[r²SCAN-D4//rev-vdW-DF2] sublimation 1/2 Al2(C11H23NO3)2(Me)2(s) → AlC12H26NO3(g) (C11H23NO3 has SMILES COCCN(CC(C)(C)[O-])CC(C)(C)[O-]), molecular crystal, space group P-1, 1 formula unit per primitive cell (remark: the same calculation in rev-vdW-DF2 missed its lab check on differences between like compounds): static sublimation energy (no vibrations) = 184.4 kJ/mol, sublimation enthalpy at 298 K = 177.5 kJ/mol
[r²SCAN+rVV10//rev-vdW-DF2] solid Y(C9H15O2)3(phen) (C9H15O2 has SMILES CC(C)C(=O)C=C([O-])C(C)C), molecular crystal, space group P21/c, 4 formula units per primitive cell, hypothetical packing copied from the Dy analogue (remark: the same calculation in rev-vdW-DF2 missed its lab check on differences between like compounds): static sublimation energy (no vibrations) = 206.5 kJ/mol, sublimation enthalpy at 298 K (estimated as the static energy minus 2RT) = 201.6 kJ/mol
[rev-vdW-DF2] solid Ga(C5H15N2Si)3 (C5H15N2Si has SMILES CN(C)[N-][Si](C)(C)C), molecular crystal, space group P-1, 4 formula units per primitive cell, hypothetical packing copied from the In analogue (remark: this method missed its lab check on differences between like compounds; this functional's sublimation energies depend on the pseudopotentials): static sublimation energy (no vibrations) = 132.0 kJ/mol, sublimation enthalpy at 298 K (estimated as the static energy minus 2RT) = 127.0 kJ/mol, energy to separate the crystal into unrelaxed molecules = 136.7 kJ/mol, energy change of a free molecule on relaxing from its shape in the crystal = -4.7 kJ/mol
[r²SCAN+rVV10//rev-vdW-DF2] solid Zr(C11H23N2)(C5Me5)Cl2 (C11H23N2 has SMILES CCN=C([N-]C(C)(C)C)C(C)(C)C), molecular crystal, space group P21/c, 8 formula units per primitive cell, an ordered model of a disordered crystal (remark: the same calculation in rev-vdW-DF2 missed its lab check on differences between like compounds): static sublimation energy (no vibrations) = 152.2 kJ/mol, sublimation enthalpy at 298 K (estimated as the static energy minus 2RT) = 147.3 kJ/mol
[PBE0-D4//rev-vdW-DF2] crystalline Ru(GeCl3)2(CO)4, molecular crystal, space group P21/c, 2 formula units per primitive cell (remark: the same calculation in rev-vdW-DF2 missed its lab check on differences between like compounds): static sublimation energy (no vibrations) = 120.9 kJ/mol, sublimation enthalpy at 298 K = 115.1 kJ/mol, D4 dispersion part of the static sublimation energy = 124.4 kJ/mol
[rev-vdW-DF2] solid Co(C13H19N2)2 (C13H19N2 has SMILES CC(C)N=c1cccccc1[N-]C(C)C), molecular crystal, space group P-1, 2 formula units per primitive cell (remark: this method missed its lab check on differences between like compounds; this functional's sublimation energies depend on the pseudopotentials): static sublimation energy (no vibrations) = 161.3 kJ/mol, sublimation enthalpy at 298 K (estimated as the static energy minus 2RT) = 156.3 kJ/mol, energy to separate the crystal into unrelaxed molecules = 169.9 kJ/mol, energy change of a free molecule on relaxing from its shape in the crystal = -8.6 kJ/mol
[r²SCAN+rVV10//rev-vdW-DF2] solid Al(C13H25N2)(Me)2 (C13H25N2 has SMILES CC(=CC(C)=NC(C)(C)C)[N-]C(C)(C)C), molecular crystal, space group Fdd2, 2 formula units per primitive cell (remark: the same calculation in rev-vdW-DF2 missed its lab check on differences between like compounds): static sublimation energy (no vibrations) = 118.2 kJ/mol, sublimation enthalpy at 298 K (estimated as the static energy minus 2RT) = 113.3 kJ/mol
[r²SCAN-D4//rev-vdW-DF2] solid La(C13H28N3)(C5H5)2 (C13H28N3 has SMILES CC(C)N=C([N-]C(C)C)N(C(C)C)C(C)C), molecular crystal, space group P21/c, 4 formula units per primitive cell, hypothetical packing copied from the Y analogue (remark: the same calculation in rev-vdW-DF2 missed its lab check on differences between like compounds): static sublimation energy (no vibrations) = 125.1 kJ/mol, sublimation enthalpy at 298 K (estimated as the static energy minus 2RT) = 120.1 kJ/mol, D4 dispersion part of the static sublimation energy = 86.4 kJ/mol
[r²SCAN-D4//rev-vdW-DF2] crystalline Os3(CO)10ClH, molecular crystal, space group P-1, 2 formula units per primitive cell (remark: the same calculation in rev-vdW-DF2 missed its lab check on differences between like compounds): static sublimation energy (no vibrations) = 105.3 kJ/mol, sublimation enthalpy at 298 K = 100.7 kJ/mol, D4 dispersion part of the static sublimation energy = 72.7 kJ/mol
[r²SCAN-D4//rev-vdW-DF2] solid Ti(C5H4tBu)2Cl2, molecular crystal, space group P212121, 4 formula units per primitive cell (remark: the same calculation in rev-vdW-DF2 missed its lab check on differences between like compounds): static sublimation energy (no vibrations) = 125.4 kJ/mol, sublimation enthalpy at 298 K = 120.3 kJ/mol, D4 dispersion part of the static sublimation energy = 73.6 kJ/mol
[r²SCAN-D4//rev-vdW-DF2] the sublimation 1/2 Ti2(C8H13O3)2(OiPr)6(s) → TiC17H34O6(g) (C8H13O3 has SMILES CC([O-])=CC(=O)OC(C)(C)C), molecular crystal, space group P-1, 2 formula units per primitive cell, hypothetical packing copied from the Zr analogue (remark: the same calculation in rev-vdW-DF2 missed its lab check on differences between like compounds): static sublimation energy (no vibrations) = 122.9 kJ/mol, sublimation enthalpy at 298 K (estimated as the static energy minus 2RT) = 118.0 kJ/mol
[rev-vdW-DF2] solid Hg(S2CNMe2)2, molecular crystal, space group C2/c, 2 formula units per primitive cell (remark: this method missed its lab check on differences between like compounds; the molecule's bonding changes as it leaves the crystal; this functional's sublimation energies depend on the pseudopotentials): static sublimation energy (no vibrations) = 161.7 kJ/mol, sublimation enthalpy at 298 K = 157.6 kJ/mol, energy to separate the crystal into unrelaxed molecules = 178.5 kJ/mol, energy change of a free molecule on relaxing from its shape in the crystal = -16.7 kJ/mol
[r²SCAN+rVV10//rev-vdW-DF2] the sublimation 1/2 Cd2(C7H14NS2)4(s) → CdC14H28N2S4(g) (C7H14NS2 has SMILES CC(C)N(C(=S)[S-])C(C)C), molecular crystal, space group P21/c, 2 formula units per primitive cell (remark: the same calculation in rev-vdW-DF2 missed its lab check on differences between like compounds): static sublimation energy (no vibrations) = 188.2 kJ/mol, sublimation enthalpy at 298 K = 184.9 kJ/mol
[r²SCAN-D4//rev-vdW-DF2] sublimation 1/3 Ag3(C10H10F7N2)3(s) → AgC10F7H10N2(g) (C10H10F7N2 has SMILES CC(C)(C)c1cc(C(F)(F)C(F)(F)C(F)(F)F)n[n-]1), molecular crystal, space group P21/c, 4 formula units per primitive cell, an ordered model of a disordered crystal (remark: the same calculation in rev-vdW-DF2 missed its lab check on differences between like compounds): static sublimation energy (no vibrations) = 285.6 kJ/mol, sublimation enthalpy at 298 K (estimated as the static energy minus 2RT) = 280.7 kJ/mol
[PBE0-D4//rev-vdW-DF2] solid Mn(hmds)2(thf)2, molecular crystal, space group P21/c, 4 formula units per primitive cell (remark: the same calculation in rev-vdW-DF2 missed its lab check on differences between like compounds): static sublimation energy (no vibrations) = 132.2 kJ/mol, sublimation enthalpy at 298 K (estimated as the static energy minus 2RT) = 127.3 kJ/mol, D4 dispersion part of the static sublimation energy = 147.1 kJ/mol
[r²SCAN+rVV10//rev-vdW-DF2] solid Fe(C11H23ClGeN2)(CO)4 (C11H23ClGeN2 has SMILES CC(C)[N]1C(C(C)(C)C)=[N+](C(C)C)[Ge-]1[Cl]), molecular crystal, space group Pbca, 8 formula units per primitive cell (remark: the same calculation in rev-vdW-DF2 missed its lab check on differences between like compounds): static sublimation energy (no vibrations) = 131.6 kJ/mol, sublimation enthalpy at 298 K (estimated as the static energy minus 2RT) = 126.7 kJ/mol
[rev-vdW-DF2] the sublimation Zr2(C7H17N2O)2(OEt)6(s) → Zr2(C7H17N2O)2(OEt)6(g) (C7H17N2O has SMILES CN(C)CC([O-])CN(C)C), molecular crystal, space group P-1, 2 formula units per primitive cell, hypothetical packing copied from the Ti analogue, an ordered model of a disordered crystal (remark: this method missed its lab check on differences between like compounds; this functional's sublimation energies depend on the pseudopotentials): static sublimation energy (no vibrations) = 194.9 kJ/mol, sublimation enthalpy at 298 K (estimated as the static energy minus 2RT) = 189.9 kJ/mol, energy to separate the crystal into unrelaxed molecules = 206.2 kJ/mol, energy change of a free molecule on relaxing from its shape in the crystal = -11.3 kJ/mol
[rev-vdW-DF2] sublimation 1/2 Fe2(C9H20N3)2(hmds)2(s) → FeC15H38N4Si2(g) (C9H20N3 has SMILES CCN(CC)C(=[N-])N(CC)CC), molecular crystal, space group P-1, 2 formula units per primitive cell (remark: this method missed its lab check on differences between like compounds; the crystal's bond lengths may be wrong, to judge by measurements; this functional's sublimation energies depend on the pseudopotentials): static sublimation energy (no vibrations) = 245.1 kJ/mol, sublimation enthalpy at 298 K (estimated as the static energy minus 2RT) = 240.1 kJ/mol
[PBE0-D4//rev-vdW-DF2] solid Fe(C15H19)2 (C15H19 has SMILES CC(C)c1c[c-](C(C)C)c2ccccc12), molecular crystal, space group P21/c, 4 formula units per primitive cell (remark: the same calculation in rev-vdW-DF2 missed its lab check on differences between like compounds): static sublimation energy (no vibrations) = 123.1 kJ/mol, sublimation enthalpy at 298 K (estimated as the static energy minus 2RT) = 118.1 kJ/mol, D4 dispersion part of the static sublimation energy = 153.7 kJ/mol
[rev-vdW-DF2] solid Cu(hfac)2(C5H6N2) (C5H6N2 has SMILES Cc1ccncn1), molecular crystal, space group I41/a, 8 formula units per primitive cell (remark: this method missed its lab check on differences between like compounds; this functional's sublimation energies depend on the pseudopotentials): static sublimation energy (no vibrations) = 143.8 kJ/mol, sublimation enthalpy at 298 K (estimated as the static energy minus 2RT) = 138.9 kJ/mol, energy to separate the crystal into unrelaxed molecules = 159.2 kJ/mol, energy change of a free molecule on relaxing from its shape in the crystal = -15.3 kJ/mol